Computed values

TaPd5 in Cmmm ((010)-plane biaxial strain: +2.4%, cell clamped out of plane) was studied in MACE-MPA-0 (machine-learned potential) (remark: without LO-TO splitting), where its top optical phonon equals 181 cm-1.
ordered TaAs0.5P0.5 in R3m was studied in PBEsol (remark: without LO-TO splitting), where its top optical phonon equals 377 cm-1.
Within r2SCAN, weberite-type La3TaO7 in Cmcm (under uniaxial strain of -1% in the [100] direction) is found to have a lowest optical phonon at the zone centre (negative if imaginary) of -32.91 cm⁻¹, a mean electronic relative permittivity of 4.474 and a long-wavelength refractive index (mean over directions) of 2.115.
PdInSn in P4_2/mmc was studied in PET-MAD-S 1.6 (machine-learned potential), where its bulk modulus equals 79 GPa.
Au3Ga3S3Te2Se in P31m was studied in rVV10, where its density of states within about 0.4 eV of the Fermi level equals 0.413 states/eV per atom, its shear modulus (Hill average) equals 14.61 GPa, its Young's modulus (Hill average) equals 38.35 GPa, its elastic constant C11 equals 77.10 GPa, its elastic constant C12 equals 30.02 GPa and its elastic constant C13 equals 19.08 GPa.
Within r2SCAN0, SrGeSSe in P4/mmm is found to have a calculated smallest direct gap of 1.854 eV.
Within r2SCAN, Ga5BN6 in P3m1 (remark: without LO-TO splitting) is found to have a top optical phonon of 1132 cm-1.
In2Al5Sb4As3 in R3m was studied in PBEsol, where its volume equals 27.9 Å³/atom.